Computed values

- a-InGaZnO4 model prepared by cooling at 3 K/ps, O atom (bonded to 3 In; 3.94 Å from the defect) at interstitial H (charge -1; as H on metal; nearest metals In at 1.8 Å, Ga at 2.7 Å, Zn at 2.9 Å, Ga at 2.9 Å and In at 2.9 Å): r²SCAN (remark: such values missed their lab check; a learned potential made the glass; usually not the lowest form at this charge; includes a lasting rearrangement of the glass) ¹⁷O quadrupole coupling C_Q (eQV_zz/h) 5.38 MHz, electric-field-gradient (EFG) asymmetry η 0.50